DFT results

the transition state for the gas-phase abstraction reaction TaBr₅ + H → TaBr₄ + HBr (along the doublet reaction coordinate) was studied in ωB97X-D3(BJ), where its absolute value of the imaginary frequency equals 829 cm-1, its net charge of the first reactant fragment from Hirshfeld population analysis equals 0.00 e and its summed atomic spin populations Σρ_spin of the reactant 1 fragment equals 0.35.

Within ωB97X-D3(BJ), the transition state of the gas-phase silylation Ti(N(CH3)2)3Cp + SiH4 → Ti(N(CH3)2)3(SiH3) + CpH (on the singlet surface) is found to have an absolute value of the imaginary frequency of 936 cm-1, a length of the additional Ti-H bond between the two reactants of 2.00 Å, a Mayer bond order of the additional Ti–H bond between the two reactants of 0.22 and a net charge of the first reactant fragment from Hirshfeld population analysis of 0.14 e.

Within ωB97X-D3(BJ), the transition state of the gas-phase abstraction Ni(tmeda)Cl2 + H → Ni(tmeda)Cl + HCl (doublet path; tmeda: tetramethylethylenediamine) is found to have an absolute value of the imaginary frequency of 132 cm-1, a length of the additional Ni-H bond between the two reactants of 1.62 Å, a Mayer bond order of the additional Ni–H bond between the two reactants of 0.32, a net charge of the first reactant fragment from Hirshfeld population analysis of -0.08 e and a summed atomic spin populations Σρ_spin of the reactant 1 fragment of 1.02.

the transition state of the gas-phase reaction CoCp(CO)2 + Si(OH)(NH2)3 → Co(OSi(NH2)3)(CO)2 + CpH (triplet path; second reactant: a molecular model of a silanol on nitride; surface modeled: silicon nitride) was studied in ωB97X-D3(BJ) (remark: another of the model's groups binds in the highest saddle, which may lie too low), where its absolute value of the imaginary frequency equals 1147 cm-1, its length of the additional Co-N bond between the two reactants equals 2.27 Å, its Mayer bond order of the additional Co–N bond between the two reactants equals 0.29, its net charge of the first reactant fragment from Hirshfeld population analysis equals 0.00 e and its summed atomic spin populations Σρ_spin of the reactant 1 fragment equals 1.90.

Within ωB97X-D3(BJ), the transition state for the gas-phase abstraction reaction SiHCl₃ + H → SiCl₃ + H₂ (along the doublet reaction coordinate) is found to have an absolute value of the imaginary frequency of 1088 cm-1, a net charge of the first reactant fragment from Hirshfeld population analysis of 0.00 e and a summed atomic spin populations Σρ_spin of the reactant 1 fragment of 0.36.

Within ωB97X-D3(BJ), the transition state of the gas-phase insertion SiCl(CH3)3 + SiH2 → CH3SiH2SiCl(CH3)CH3 (singlet path) is found to have an absolute value of the imaginary frequency of 315 cm-1 and a net charge of the first reactant fragment from Hirshfeld population analysis of 0.01 e.

Within ωB97X-D3(BJ), the transition state for conversion of SiHCl₃ and H₂O₂ into SiHCl₂OOH and HCl by homogeneous vapor-phase protonolysis (on the singlet surface) is found to have an absolute value of the imaginary frequency of 515 cm-1 and a net charge of the first reactant fragment from Hirshfeld population analysis of -0.15 e.

Within ωB97X-D3(BJ), the transition state of the gas-phase reaction MoOF4 + Si(NH2)(OSiH3)3 → MoO(NHSi(OSiH3)3)F3 + HF (singlet path; second reactant: a molecular model of an amino group on oxide; surface modeled: silicon oxynitride) is found to have an absolute value of the imaginary frequency of 638 cm-1 and a net charge of the first reactant fragment from Hirshfeld population analysis of -0.01 e.

Within ωB97X-D3(BJ), the transition state of the gas-phase oxidative addition IrCp(CO) + HCl → IrHCpCl(CO) (triplet path) is found to have an absolute value of the imaginary frequency of 263 cm-1, a net charge of the first reactant fragment from Hirshfeld population analysis of 0.27 e and a summed atomic spin populations Σρ_spin of the reactant 1 fragment of 1.38.

the transition state of the gas-phase reaction Si(CH3)2(N(CH3)2)2 + SiH(NH2)3 → SiH(CH3)2(N(CH3)2) + Si(NH2)3(N(CH3)2) (singlet path; second reactant: a molecular model of a hydride on nitride; surface modeled: silicon nitride) was studied in ωB97X-D3(BJ), where its absolute value of the imaginary frequency equals 105 cm-1 and its net charge of the first reactant fragment from Hirshfeld population analysis equals -0.03 e.

Within ωB97X-D3(BJ), the transition state of the gas-phase reaction SiCl(CH3)3 + SiH(NH2)3 → SiH(CH3)3 + SiCl(NH2)3 (singlet path; second reactant: a molecular model of a hydride on nitride; surface modeled: silicon nitride) is found to have an absolute value of the imaginary frequency of 132 cm-1, a Si–Si distance (additional bond between the reactants) of 3.02 Å, an additional inter-reactant Si–Si bond order (Mayer) of 0.16 and a net charge of the first reactant fragment from Hirshfeld population analysis of -0.13 e.

the IrH(CO)₄ + SiH₂Cl₂ → IrCl(CO)₄ + SiH₃Cl TS (ligand exchange, gas phase) (on the singlet surface) was studied in ωB97X-D3(BJ), where its absolute value of the imaginary frequency equals 144 cm-1 and its net charge of the first reactant fragment from Hirshfeld population analysis equals 0.55 e.

Within ωB97X-D3(BJ), the transition state of the gas-phase silylation Ti(N(CH3)2)2Cl2 + SiH4 → Ti(N(CH3)2)2(SiH3)Cl + HCl (on the singlet surface) is found to have an absolute value of the imaginary frequency of 248 cm-1, a length of the additional Ti-H bond between the two reactants of 2.10 Å, a Mayer bond order of the additional Ti–H bond between the two reactants of 0.13 and a net charge of the first reactant fragment from Hirshfeld population analysis of 0.05 e.

Within ωB97X-D3(BJ), the transition state of the gas-phase abstraction Ru(PhEt)(chd) + H → Ru(cyclo[CH2CHCHCHCHCH])(PhEt) + H2 (doublet path; PhEt: ethylbenzene, chd: 1,3-cyclohexadiene) is found to have an absolute value of the imaginary frequency of 1172 cm-1, a net charge of the first reactant fragment from Hirshfeld population analysis of 0.05 e and a summed atomic spin populations Σρ_spin of the reactant 1 fragment of 0.55.

the TS of the silylation SiCl₄(g) + SiH₄(g) → SiH₃SiCl₃(g) + HCl(g) (on the singlet surface) was studied in ωB97X-D3(BJ), where its absolute value of the imaginary frequency equals 982 cm-1, its length of the additional Si-H bond between the two reactants equals 1.68 Å, its Mayer bond order of the additional Si–H bond between the two reactants equals 0.31, its length of the additional Cl-Si bond between the two reactants equals 3.40 Å, its Mayer bond order of the additional Cl–Si bond between the two reactants equals 0.12 and its net charge of the first reactant fragment from Hirshfeld population analysis equals -0.18 e.

Within ωB97X-D3(BJ), the saddle point for the gas-phase VOCl₃ + SiH₄ → VH(SiH₃O)Cl₃ addition (on the singlet surface) is found to have an absolute value of the imaginary frequency of 466 cm-1, a length of the additional V-Si bond between the two reactants of 2.67 Å, a Mayer bond order of the additional V–Si bond between the two reactants of 0.27 and a net charge of the first reactant fragment from Hirshfeld population analysis of -0.17 e.

Within ωB97X-D3(BJ), the transition state of the gas-phase abstraction AlCl3 + SiH3 → AlCl2 + SiH3Cl (doublet path) is found to have an absolute value of the imaginary frequency of 132 cm-1, a length of the additional Al-Si bond between the two reactants of 2.78 Å, a Mayer bond order of the additional Al–Si bond between the two reactants of 0.46, a net charge of the first reactant fragment from Hirshfeld population analysis of -0.11 e and a summed atomic spin populations Σρ_spin of the reactant 1 fragment of 0.69.

Within ωB97X-D3(BJ), the gas-phase [Si(OCH₃)₃(CH₂CH₂CH₃)···Si(OH)(OSiH₃)₃]‡ transition state en route to Si(OCH₃)₂(CH₂CH₂CH₃)(OSi(OSiH₃)₃) + CH₃OH (singlet path; second reactant: a molecular model of a lone silanol; surface modeled: silica) is found to have an absolute value of the imaginary frequency of 858 cm-1 and a net charge of the first reactant fragment from Hirshfeld population analysis of 0.14 e.

Within ωB97X-D3(BJ), the transition state of the gas-phase oxidative addition Rh(C2H4)Cp + CH3CH2I → Rh(C2H4)(C2H5)CpI (on the singlet surface) is found to have an absolute value of the imaginary frequency of 383 cm-1 and a net charge of the first reactant fragment from Hirshfeld population analysis of -0.01 e.

the transition state of the gas-phase reaction Ru(C2H5)Cp(CO) + Si(OOH)(OSiH3)3 → RuH(OOSi(OSiH3)3)(C2H5)Cp(CO) (singlet path; second reactant: a molecular model of a hydroperoxide; surface modeled: silica) was studied in ωB97X-D3(BJ), where its absolute value of the imaginary frequency equals 1066 cm-1 and its net charge of the first reactant fragment from Hirshfeld population analysis equals 0.22 e.

the transition state of the gas-phase reaction HfCpCl3 + SiH3NHSiH3 → Hf(N(SiH3)2)Cl3 + CpH (singlet path; second reactant: a molecular model of an imide bridge; surface modeled: silicon nitride) was studied in ωB97X-D3(BJ) (remark: another of the model's groups binds in the highest saddle, which may lie too low), where its absolute value of the imaginary frequency equals 1279 cm-1, its length of the additional Hf-Si bond between the two reactants equals 2.95 Å, its Mayer bond order of the additional Hf–Si bond between the two reactants equals 0.21, its length of the additional Hf-H bond between the two reactants equals 2.47 Å, its Mayer bond order of the additional Hf–H bond between the two reactants equals 0.15 and its net charge of the first reactant fragment from Hirshfeld population analysis equals -0.02 e.

Within ωB97X-D3(BJ), the transition state of the gas-phase silylation Ir(EtCp)(cod) + SiH4 → Ir(SiH3)(cod) + EtCpH (singlet path, step 1 of 2; EtCpH: 1-ethylcyclopentadiene, cod: 1,5-cyclooctadiene) is found to have an absolute value of the imaginary frequency of 167 cm-1 and a net charge of the first reactant fragment from Hirshfeld population analysis of 0.02 e.

Within ωB97X-D3(BJ), the transition state of the gas-phase addition Nb((CH3)3CN)(N(CH3)2)3 + SiH4 → Nb((CH3)3CNH)(N(CH3)2)3(SiH3) (on the singlet surface) is found to have an absolute value of the imaginary frequency of 1471 cm-1, a length of the additional Nb-H bond between the two reactants of 1.91 Å, a Mayer bond order of the additional Nb–H bond between the two reactants of 0.25 and a net charge of the first reactant fragment from Hirshfeld population analysis of 0.14 e.

the TS of the silylation YCl₃(g) + Si₂H₆(g) → Y(SiH₃)Cl₂(g) + SiH₃Cl(g) (on the singlet surface) was studied in ωB97X-D3(BJ), where its absolute value of the imaginary frequency equals 157 cm-1, its length of the additional Y-Si bond between the two reactants equals 3.25 Å, its Mayer bond order of the additional Y–Si bond between the two reactants equals 0.14, its length of the additional Y-H bond between the two reactants equals 2.35 Å, its Mayer bond order of the additional Y–H bond between the two reactants equals 0.20 and its net charge of the first reactant fragment from Hirshfeld population analysis equals -0.04 e.

Within ωB97X-D3(BJ), the TS of the silylation SiH₂I₂(g) + Si₂H₆(g) → SiH₃SiH₂I(g) + SiH₃I(g) (on the singlet surface) is found to have an absolute value of the imaginary frequency of 246 cm-1, a Si–Si distance (additional bond between the reactants) of 2.71 Å, an additional inter-reactant Si–Si bond order (Mayer) of 0.35 and a net charge of the first reactant fragment from Hirshfeld population analysis of -0.19 e.

the TS of the silylation CrO₂Cl₂(g) + Si₂H₆(g) → CrO₂(SiH₃)Cl(g) + SiH₃Cl(g) (on the singlet surface) was studied in ωB97X-D3(BJ), where its absolute value of the imaginary frequency equals 245 cm-1, its length of the additional Cr-Si bond between the two reactants equals 2.81 Å, its Mayer bond order of the additional Cr–Si bond between the two reactants equals 0.32, its length of the additional Cl-Si bond between the two reactants equals 2.71 Å, its Mayer bond order of the additional Cl–Si bond between the two reactants equals 0.20 and its net charge of the first reactant fragment from Hirshfeld population analysis equals -0.15 e.

Within ωB97X-D3(BJ), the transition state for the gas-phase abstraction reaction SiCl₄ + H → SiCl₃ + HCl (along the doublet reaction coordinate) is found to have an absolute value of the imaginary frequency of 641 cm-1, a length of the additional Si-H bond between the two reactants of 3.78 Å, a Mayer bond order of the additional Si–H bond between the two reactants of 0.13, a net charge of the first reactant fragment from Hirshfeld population analysis of -0.05 e and a summed atomic spin populations Σρ_spin of the reactant 1 fragment of 0.62.

the transition state for conversion of TaI₅ and HCl into TaClI₄ and HI by homogeneous vapor-phase protonolysis (on the singlet surface) was studied in ωB97X-D3(BJ), where its absolute value of the imaginary frequency equals 644 cm-1 and its net charge of the first reactant fragment from Hirshfeld population analysis equals 0.03 e.

the transition state of the gas-phase abstraction Ru(PhEt)(chd) + CH3 → Ru(cyclo[C(CH2CH2)CHCHCHCHCH])(chd) + CH4 (doublet path; PhEt: ethylbenzene, chd: 1,3-cyclohexadiene) was studied in ωB97X-D3(BJ), where its absolute value of the imaginary frequency equals 1797 cm-1, its net charge of the first reactant fragment from Hirshfeld population analysis equals 0.02 e and its summed atomic spin populations Σρ_spin of the reactant 1 fragment equals 0.50.

Within ωB97X-D3(BJ), the transition state of the gas-phase abstraction Ru(CH2CHCHCH2)(PhEt) + Cl → Ru(cyclo[C(CHCH3)CHCHCHCHCH])(CH2CHCHCH2) + HCl (doublet path; PhEt: ethylbenzene) is found to have an absolute value of the imaginary frequency of 387 cm-1, a net charge of the first reactant fragment from Hirshfeld population analysis of 0.27 e and a summed atomic spin populations Σρ_spin of the reactant 1 fragment of 1.01.

the transition state of the gas-phase oxidative addition PtCl2(CO) + SiH4 → PtH(SiH3)Cl2(CO) (singlet path, step 2 of 2) was studied in ωB97X-D3(BJ), where its absolute value of the imaginary frequency equals 20 cm-1 and its net charge of the first reactant fragment from Hirshfeld population analysis equals -0.07 e.

the transition state of the gas-phase ligand exchange SiH3N(CH3)2 + AlH(CH3)2 → SiH4 + Al(N(CH3)2)(CH3)2 (on the singlet surface) was studied in ωB97X-D3(BJ), where its absolute value of the imaginary frequency equals 187 cm-1, its length of the additional Si-Al bond between the two reactants equals 2.72 Å, its Mayer bond order of the additional Si–Al bond between the two reactants equals 0.23 and its net charge of the first reactant fragment from Hirshfeld population analysis equals -0.01 e.